DFT results

r2SCAN with independent particles and HSE06's gap run on ordered Sr0.5Ca0.5SO4 (space group Pmmn), gap: HSE06, wavelength: 589, thickness: 500 finished: spread in the absorption edge across light polarizations = 0.01 eV, α at λ = 589 nm = 0.00 per μm, maximum theoretical power conversion efficiency (PCE) of a solar absorber layer 500 nm thick = 0.0 %, ion-clamped dielectric constant within the independent-particle approximation (IPA) = 2.54, reciprocal dispersive power = 81.6
r2SCAN with independent particles and HSE06's gap run on takedaite (Ca3(BO3)2), gap: HSE06, wavelength: 589, thickness: 500 finished: spread in the absorption edge across light polarizations = 0.28 eV, α at λ = 589 nm = 0.00 per μm, maximum theoretical power conversion efficiency (PCE) of a solar absorber layer 500 nm thick = 0.0 %, ion-clamped dielectric constant within the independent-particle approximation (IPA) = 2.92, reciprocal dispersive power = 62.9
r2SCAN with independent particles and r2SCANh's gap run on W24N47Cl (space group P1), gap: own, wavelength: 1000, thickness: 500 finished: spread in the absorption edge across light polarizations = 0.33 eV, α at λ = 1000 nm = 0.78 per μm, maximum theoretical power conversion efficiency (PCE) of a solar absorber layer 500 nm thick = 23.5 %, ion-clamped dielectric constant within the independent-particle approximation (IPA) = 8.48
r2SCAN+rVV10 with independent particles and HSE06's gap run on Na4Ag2MnCl8 (space group I4/mmm), gap: HSE06, wavelength: 589, thickness: 500 finished: spread in the absorption edge across light polarizations = 0.81 eV, α at λ = 589 nm = 0.00 per μm, maximum theoretical power conversion efficiency (PCE) of a solar absorber layer 500 nm thick = 0.0 %, ion-clamped dielectric constant within the independent-particle approximation (IPA) = 3.08, reciprocal dispersive power = 35.0
r2SCAN+U with independent particles and r2SCAN+U's gap run on Fe8TiO14 (space group R3), gap: own, wavelength: 589, thickness: 500 finished: spread in the absorption edge across light polarizations = 0.01 eV, α at λ = 589 nm = 0.00 per μm, maximum theoretical power conversion efficiency (PCE) of a solar absorber layer 500 nm thick = 12.1 %, ion-clamped dielectric constant within the independent-particle approximation (IPA) = 6.28
r2SCAN with independent particles and HSE06's gap run on AlP (space group Pbca), gap: HSE06, wavelength: 589, thickness: 500 finished: spread in the absorption edge across light polarizations = 0.20 eV, α at λ = 589 nm = 0.00 per μm, maximum theoretical power conversion efficiency (PCE) of a solar absorber layer 500 nm thick = 1.5 %, ion-clamped dielectric constant within the independent-particle approximation (IPA) = 7.22, reciprocal dispersive power = 12.6; vs experiment: AlP (F-43m): electronic permittivity = 7.5 (300 K)
r2SCAN with independent particles and HSE06's gap run on Zn4TiGe2SiN8 (space group P2), gap: HSE06, wavelength: 589, thickness: 500 finished: spread in the absorption edge across light polarizations = 0.06 eV, α at λ = 589 nm = 0.00 per μm, maximum theoretical power conversion efficiency (PCE) of a solar absorber layer 500 nm thick = 0.0 %, ion-clamped dielectric constant within the independent-particle approximation (IPA) = 5.37, reciprocal dispersive power = 23.3
r2SCAN with independent particles and HSE06's gap run on BaSrZrNbO6 (space group R-3), gap: HSE06, wavelength: 589, thickness: 500 finished: spread in the absorption edge across light polarizations = 0.01 eV, α at λ = 589 nm = 0.00 per μm, maximum theoretical power conversion efficiency (PCE) of a solar absorber layer 500 nm thick = 13.0 %, ion-clamped dielectric constant within the independent-particle approximation (IPA) = 5.07
r2SCAN with independent particles and HSE06's gap run on AgHgVO4 (space group Fdd2), gap: HSE06, wavelength: 355, thickness: 500 finished: spread in the absorption edge across light polarizations = 0.14 eV, α at λ = 355 nm = 7.91 per μm, maximum theoretical power conversion efficiency (PCE) of a solar absorber layer 500 nm thick = 4.8 %, ion-clamped dielectric constant within the independent-particle approximation (IPA) = 4.94, reciprocal dispersive power = 12.5